Simulation summary

formula & symmetry & functional & volume [Å³ per atom] \\
\hline
monoclinic TlLuP2S6 & P2_1 & DFT (r2SCAN) & 23.7 \\